Simulation summary

According to DFT (r2SCAN), a Ga atom (bonded to 5 O at 1.87 to 2.12 Å) in non-crystalline In-Ga oxide of metal composition In:Ga = 1:5 (quenched, defect-free, sample ID 7) (remark: such values missed their lab check; a learned potential made the glass) has a quadrupole coupling C_Q of ⁷¹Ga of 23.1 MHz and a field-gradient asymmetry η of 0.53.
At the HSE06 on r2SCAN geometries level, an O atom (bonded to 2 In and 1 Ga; 3.78 Å from the defect) at interstitial H (charge -1; as H on metal; nearest metals In at 1.9 Å, In at 1.9 Å, Zn at 2.3 Å, In at 2.7 Å and Ga at 3.3 Å) in amorphous indium gallium zinc oxide with an atomic ratio of In:Ga:Zn = 3:2:1 (remark: such values missed their lab check; a learned potential made the glass; usually not the lowest form at this charge) shows a quadrupole coupling C_Q of ¹⁷O of 6.12 MHz.
According to rev-vdW-DF2, gaseous Lu(C13H28N3)(C5H5)2 (C13H28N3 has SMILES CC(C)N=C([N-]C(C)C)N(C(C)C)C(C)C) (from the crystal, s.g. P21/c, 4 f.u./primitive cell, hypothetical packing copied from the Y compound) has a dipole moment of 3.07 D, a mean Lu-N bond length of 2.273 Å and a mean Lu-C bond length of 2.600 Å.
At the r2SCAN+rVV10 with HSE06 band edges level, substitutional Co on the As site (Co(As)) in α-arsenic telluride (space group C2/m) (4i Wyckoff site, 6 Te neighbours, mean distance 2.88 Å, most favourable growth conditions, Δμ_Co = -1.19 eV and Δμ_As = -0.02 eV relative to the elemental phases) (remark: the defect may not keep this charge in a larger cell; not checked against measurements) shows a formation energy with Fermi level at valence band top (charge -2) of 2.79 eV.
At the optB88-vdW//rev-vdW-DF2 level, breakdown of Rh(CO)₂ already adsorbed on rhodium (100) into Rh(CO)* and CO* (remark: this method puts whole depositions too far uphill) shows a reaction energy (each species adsorbed separately) of 0.18 eV.
At the hybrid DFT (HSE06) level, substitutional S on the O site neighboring substitutional Al on the Si site (S(O)–Al(Si)) in α-quartz silica (charge 0, spin 1/2, about C1 symmetry, nucleus: Al with 3 O at 1.69 to 1.71 Å and 1 S at 2.33 Å, part of the defect, 2.33 Å from the atom with the most spin) shows a quadrupole coupling eQVzz/h of ²⁷Al of 20.0 MHz, a field-gradient asymmetry η of 0.27, a net spin on the atom (in its Voronoi cell) of -0.006 electrons, a net s spin on the atom (in its PAW sphere) of -0.002 electrons, a net p spin on the atom (in its PAW sphere) of -0.003 electrons and a net d spin on the atom (in its PAW sphere) of -0.002 electrons.
According to transition-state theory with Eckart tunneling on ωB97M-V//ωB97X-D3(BJ), the gas-phase protolysis Ti(N(CH3)2)2Cl2 + HI → Ti(N(CH3)2)Cl2I + HN(CH3)2 (remark: this method missed its lab check on rates; overstated, as the saddle lies below the reactants) has a log10 of the rate constant in cm³ molecule⁻¹ s⁻¹ (100 °C, high-pressure limit) of -12.6, a log10 of the rate constant in cm³ molecule⁻¹ s⁻¹ (200 °C, high-pressure limit) of -12.8, a log10 of the rate constant in cm³ molecule⁻¹ s⁻¹ (300 °C, high-pressure limit) of -12.9 and a log10 of the rate constant in cm³ molecule⁻¹ s⁻¹ (400 °C, high-pressure limit) of -13.0.
At the HSE06 on r2SCAN geometries level, an O atom (neighbours Ga at 1.92 Å (which has 5 O), In at 2.06 Å (5 O), In at 2.19 Å (5 O); 2.34 Å from the defect) at interstitial H (charge -1; as H on metal; nearest metals Zn at 1.6 Å, In at 1.9 Å, Zn at 2.4 Å, Zn at 2.5 Å and Ga at 2.9 Å) in amorphous In-Ga-Zn oxide (In:Ga:Zn = 2:1:3) (remark: such values missed their lab check; a learned potential made the glass; usually not the lowest form at this charge) shows a quadrupole coupling C_Q of ¹⁷O of 6.08 MHz and a field-gradient asymmetry η of 0.35.
At the r2SCAN+rVV10 level, the reaction NH* → N* + H* (decomposition of an adsorbed fragment; the group's H moves to a surface Ge atom that is bonded to its site) bridging neighbouring atoms of two dimers in one row (Si and Si) on otherwise clean 2×1 surface of fully strained Si₀.₅Ge₀.₅(001) on Si, in-plane strain −2.0% (2.36 nm² simulation cell) (remark: one random arrangement of the alloy; the surface rearranged as it relaxed) shows a H-Ge distance at the transition state (a bond that the reaction forms) of 1.70 Å, a N-H distance at the transition state (a bond that the reaction breaks) of 1.76 Å and a lower bound on the transition state's imaginary frequency of 1089 cm-1.
At the ωB97M-V with measured sublimation enthalpies level, the reaction Ru(cymene)(chd)(g) + 2/3 O3(g) → Ru(s) + cyclo[C(C(CH2)(CH3))CHCHC(CH3)CHCH](g) + C6H6(g) + 2 H2O(g) (chd: 1,3-cyclohexadiene, cymene: p-cymene) (remark: this method missed its lab check) shows a reaction enthalpy at 298 K of -6.23 eV.
According to ωB97M-V//r2SCAN+rVV10, the ligand transfer F* + SOCl2 → Cl* + SOFCl, which hands Cl to a top Zr atom (originally bonded to 6 F) on β-ZrF4(100) (1.54 nm² cell) (remark: not checked against measurements) has an adsorption energy before reaction (negative if bound) of -1.20 eV, a reaction energy (from the separated reactants to the separated products) of 0.11 eV, a reaction energy (from the separated reactants to the adsorbed products, before desorption) of -0.28 eV and a desorption energy of the gaseous product of 0.40 eV.
At the harmonic transition-state theory on r2SCAN+rVV10//rev-vdW-DF2 level, the elementary step *MoF₆ + *Si(CH₃)₃ → *MoF₅ + *SiF(CH₃)₃ on the Mo(110) surface (remark: the same calculation in rev-vdW-DF2 missed its lab check on barriers; only an estimate, as no saddle converged; further bonds break past the saddle) shows a log10 of the backward rate constant in s⁻¹ (300 °C, per site at unit coverages) of -0.7.
According to HISS, a near-interface interstitial H atom in the Al₂O₃-on-Al₀.₂₅Ga₀.₇₅N(0001) stack (2.4 Å into the Al0.25Ga0.75N from interface 2, the N face, (000-1), of Al0.25Ga0.75N against Al2O3, bonded to 1 N at charge +1, bonded to 2 Al + 1 Ga at charge -1) (remark: one site in one model; the same calculation in HSE06 missed its lab check) has an effective correlation energy U (charge 0) of -2.99 eV.
According to DFT (r2SCAN), a (V_O + 2F) defect near the interface of orthorhombic HfO₂(100) on an amorphous SiO₂ layer (depth into orthorhombic HfO₂ from interface 1: 0.7 Å) (remark: one site in one model; includes a wider rearrangement of the stack; the same calculation in HSE06 missed its lab check) has a transition level above valence band of orthorhombic HfO2 (+1/0) of 0.99 eV.
At the ωB97M-V/SMD//B3LYP-D4 level, the first transition state in the aqueous cleavage of the Si-Si bond of SiH(OSiH3)2-SiH3 (a cluster model of silicon's native oxide) by OH⁻ with N(CH3)4⁺ (3 further explicit waters, etchant at 1 mol/L, its parts already together, associative path; at this point: Si-O forms and H transfer) shows a Si-Si Wiberg bond order (bond to the leaving group) of 0.93, an intrinsic atomic orbital charge on the central Si of 1.19 e, an intrinsic atomic orbital charge on the leaving Si of 0.34 e and a Si-O Wiberg bond order (forming bond) of 0.11.
At the HSE06 ΔSCF on r2SCAN+rVV10 geometries level, an O atom (bonded to C and Si, and to Ti of the surface; one of 2 alike) of intact adsorbed Si(nPr)(OMe)3 on hydroxylated anatase TiO₂(001) slab with 4.7 terminally bound OH per nm² of surface (surface coverage 0.78 nm⁻²) (remark: its lab check passed, but had no case like this; the real surface's full reconstruction is left out) shows a core-level O 1s binding energy (from the vacuum level of the adsorbate-free surface, calibrated to one measured line) of 537.67 eV and a core-level O 1s binding-energy shift (relative to the substrate's own line) of 1.92 eV.